DFT results

[r2SCAN] LaNiIn4 (space group Cmcm, orthorhombic), (1 3 0) facet, no spin: work function = 4.12 eV